Ga2AlP3 (space group P-4m2), neutral Ga vacancy (site 2 of 3), 48-atom cell / SCAN+rVV10 (remark: doubtful: the moment doesn't fit the electron count, so bands are partly filled on this k-mesh) / total spin magnetic moment of the cell 1.592 Bohr magnetons / highest spin magnetic moment among all atomic sites 0.172 Bohr magnetons
B2 TiRu (space group No. 221), In_Ti defect, sublattice concentration 1/16 / DFT-PBEsol / energy of substitution 1.37 eV
tetragonal Pd₅Ag (space group No. 123), neutral V_Pd defect (site 3 of 3), supercell of 54 atoms / r2SCAN+D3(BJ) / average DOS within approximately ±0.4 eV of the Fermi level 1.345 states/eV per atom
WMo3S2Se6 (space group Pm), Ta substituting for Mo (site 2 of 3), 1 in 6 / rVV10 (remark: doubtful: the moment doesn't fit the electron count, so bands are partly filled on this k-mesh) / total spin magnetic moment of the cell 0.656 Bohr magnetons / highest spin magnetic moment among all atomic sites 0.118 Bohr magnetons